Simulation summary

Ga DB (Sb_2O back-bonded) near Al₂O₃/GaSb(001) with Ga termination, 0.2 Å into the GaSb from interface 1, the upper cation-terminated (001) face of GaSb against Al2O3, total charge 0, reaction: Ga• + HF → Ga-F + H
functional: r2SCAN
remark: one path at one site in one model; the released atom ends up bonded, not free; an end point may not be fully relaxed; a higher saddle may be missing; more than one step, with one saddle converged; the path dips below its start; the path dips below its end; the reactants have a lower arrangement; the products have a lower arrangement; only H's modes are counted; not checked against measurements
ZPE correction to the forward barrier (H): -0.046 eV
zero-point vibrational energy (ZPVE) correction to the forward barrier height, deuterium case: -0.033 eV
ΔZPE of the reverse barrier with hydrogen: 0.063 eV
ΔE_ZPE,rev (D): 0.045 eV
zero-point energy of the products minus that of the reactants, with hydrogen: -0.110 eV
zero-point vibrational energy (ZPVE) correction to the energy of reaction, deuterium case: -0.078 eV

Rh(CH₂CHCH₂)₃(ads) → Rh(CH₂CHCH₂)₂(CH₂CHCH)(ads) + H(ads) on the Rh(111) surface
functional: rev-vdW-DF2
remark: the barrier may be far too high, as the path may not begin at the reactant's lowest pose; it probably has a faster way to split
ZPE difference between transition state and initial state: -0.09 eV